DFT results

- Mo2N (space group I4_1/amd), unsupported (001) film with a thickness of 1.19 nm, made, 18 atomic layers, 300 K, current along the more conductive in-plane <100> axis, by projection on atomic spheres: r2SCAN G_layer/G_total (ballistic, layer 7 from the top, Mo) 9.4 %, G_layer/G_total (ballistic, layer 8 from the top, N) 0.9 %, G_layer/G_total (ballistic, layer 9 from the top, Mo) 7.1 %
- Pt2Si (space group I4/mmm), free-standing 0.63 nm diameter [100] nanowire, 8 atoms per repeat, as Pt5Si3, 300 K, current along the wire, by projection on atomic spheres: r2SCAN (remark: partly reconstructed from the ideal cut; gapped, so only thermal carriers conduct and the value is very unsure) ballistic conductance projected onto the under-coordinated atoms, normalised to the total 87.0 %
- MoP (space group P-6m2), free-standing 3.02 nm thick (0001) film, 19 atomic layers, both faces Mo-terminated, with 5.5 F atoms/nm² adsorbed in an ordered layer on the top face, 300 K, current along [11-20], by projection on atomic spheres: r2SCAN G_layer/G_total (ballistic, layer 18 from the top, P) 0.3 %, G_layer/G_total (ballistic, layer 19 from the top, Mo) 10.7 %
- TiSi2 (space group Fddd), unsupported (010) film with a thickness of 1.24 nm, made, axes labelled so that a is shortest and c longest, 18-layer slab, both surfaces Si-terminated, cut plane 0.72 Å above the next Ti layer, 4.9 F atoms/nm² in an ordered overlayer on the upper surface, T = 300 K, transport along [100], atomic-sphere projection: r2SCAN G_layer/G_total (ballistic, layer 18 from the top, Si) 3.0 %
- Pd2Si (space group P-62m), freestanding [0001]-oriented nanowire, 1.24 nm in diameter,, periodic Pd20Si10 cell of 30 atoms, current parallel to the wire at 300 K, weighted by atomic-sphere projections: r2SCAN ballistic conductance projected onto the under-coordinated atoms, normalised to the total 65.0 %
- PtAl (space group P2_13), unsupported (100) film with a thickness of 0.73 nm, made, 6 at. layers, each face Al/Pt-term. and cut 0.92 Å above next Al/Pt layer, ordered Cl(ads) on top face, 4.2 at./nm², T = 300 K, I ∥ higher-conductance in-plane <100>, atomic-sphere-projected: r2SCAN ballistic conductance projected onto layer 6 from the top (Al + Pt), normalized to the total 15.0 %
- RuAl (space group Pm-3m), unsupported (100) film with a thickness of 1.04 nm, made, 7-atomic-layer slab, Al termination on both surfaces, ordered N overlayer adsorbed on the upper one at a coverage of 5.6 atoms/nm², 300 K, current ∥ [010], atomic-sphere projection: r2SCAN G_layer/G_total (ballistic, layer 1 from the top, Al) 0.8 %